Task: estimate the rev-vdW-DF2 result for N at a subsurface interstitial site of Al-terminated Al₃Ta(110) (N areal density 1.4 nm⁻², energetically preferred site between 2.15 and 5 Å deep) (remark: this method missed its lab check on pure metals).
Answer: incorporation energy of N with μ_N = E(NH₃) − 3/2 E(H₂) (gas-phase molecules, negative when exothermic) 1.10 eV and relative energy vs. surface N 1.13 eV

Task: estimate the RPBE on rescaled rev-vdW-DF2 geometries result for subsurface Si interstitial in Ru(101̄1) (Si areal density 1.5 nm⁻², energetically preferred site between 2.15 and 4.3 Å deep) (remark: the same calculation in rev-vdW-DF2 missed its lab check on pure metals; metastable, as a structure with a displaced host atom lies over 1 eV lower).
Answer: absorption energy (Si taken from solid Si, negative if exothermic) 3.86 eV and relative energy vs. surface Si 5.57 eV

Q: What does r2SCAN+rVV10 on rescaled rev-vdW-DF2 geometries give for interstitial H beneath the mixed Si/Ti-terminated (131) surface of C54 TiSi₂ (axes chosen so that a < b < c, 1.4 hydrogen atoms per square nanometre, most stable site 2.15 to 4.3 Å down) (remark: the same calculation in rev-vdW-DF2 missed its lab check on pure metals)?
A: The hydrogen absorption energy E_abs referenced to gas-phase 1/2 H₂ (negative values are exothermic) is 0.43 eV and the relative energy vs. surface H is 0.73 eV.